Within DFT (r2SCAN), a neutral missing O atom (VO) in triclinic IrLaO5 [P-1, #2] (site 2i at 0.26 0.71 0.96, O-rich) is found to have a formation energy of the unrelaxed defect of 2.25 eV and a change in total magnetic moment of 1.4 Bohr magnetons. Within DFT (r2SCAN), the (001) surface plane of monoclinic Cu2InS2Se [Cc, #9] (outermost layer half a plane of Cu, subsurface 2 S and, on the other side, outermost layer half a plane of Cu, subsurface In) is found to have a γ_avg of 0.66 J m⁻² and a half the trace of the mean surface stress tensor (tensile positive) of 0.2 N/m. Within r2SCAN with HSE06 band edges, a Cu dopant on a Li site (CuLi) in cubic lithium hydride [Fm-3m, #225] is found to have a zero-phonon line for electron capture in charge state +1 of 2.40 eV, an E_rel (e⁻ capture at q = +1) of 0.85 eV, a ⟨ħω⟩ (e⁻ capture, initial q = +1) of 129 meV, a HR factor S, lower limit (e⁻ capture, charge state +1) of 6.6, a classical activation energy for non-radiative electron capture by a centre of charge +1 of 0.70 eV and a luminescence peak if a centre of charge +1 captures an electron radiatively of 1.55 eV. A Li dopant on a Zn site (LiZn) in trigonal As2CaZn2 [P-3m1, #164] (in the growth that favours it most) was studied in r2SCAN with HSE06 band edges, where its defect formation energy ΔH_D,q (q = 0, E_F = E_V) equals -0.06 eV and its defect formation energy ΔH_D,q (q = -1, E_F = E_V) equals -0.04 eV.